Simulation summary

crystal, case, theory, remark, result
Pca2_1 HfO₂ (101) slab in vacuum (8 cation layers), "polar axis c, 1×2 cell, with 1 × (O²⁻ added on the positive face and O²⁻ taken off on the negative face) per 73 Å² cell", r2SCAN+rVV10, not checked against measurements, bond length averaged over cation layer 1 counting inward from the face toward which the polarization points 2.039 Å; bond length averaged over cation layer 2 counting inward from the face toward which the polarization points 2.116 Å; bond length averaged over cation layer 3 counting inward from the face toward which the polarization points 2.131 Å; bond length averaged over cation layer 4 counting inward from the face toward which the polarization points 2.131 Å; bond length averaged over cation layer 5 counting inward from the face toward which the polarization points 2.132 Å; bond length averaged over cation layer 6 counting inward from the face toward which the polarization points 2.131 Å
isolated slab with 6 metal-atom layers built from bulk P42/nmc ZrO₂ in the (110) orientation, "indexed on a 3.6 × 3.6 × 5.2 Å cell, with 2 HF taken up on each face per 26 Å² cell", r2SCAN+rVV10, not checked against measurements, average bond length in cation layer 1 from the surface (averaged over both surfaces) 2.179 Å; average bond length in cation layer 2 from the surface (averaged over both surfaces) 2.138 Å; average bond length in cation layer 3 from the surface (averaged over both surfaces) 2.159 Å